PBE+D3(BJ) gives Br replacing I (Br_I) (site 1 of 2) in beta-bismuth monoiodide (1-in-12 replacement) (remark: doubtful) a substitution energy E_sub of -0.20 eV.
MACE-MPA-0 (machine-learned potential) predicts that Cd substituting for Al in Sc2AlN3 (P-3m1) (1 in 4) has a substitution energy E_sub of 4.91 eV.
r²SCAN+D3(BJ)-ATM+SOC gives La replacing Mg (La_Mg) (site 2 of 2) in Mg2CdZn3O6 (Cm) (1-in-6 replacement) (remark: doubtful: it includes the strain energy of another functional's geometry) a substitution energy E_sub of -0.15 eV.
RPBE predicts that Ga replacing Zn (Ga_Zn) (site 1 of 3) in Mg3Zn3S5Se (P3m1) (1-in-12 replacement) (remark: doubtful: it includes the strain energy of another functional's geometry) has a substitution energy E_sub of 1.20 eV.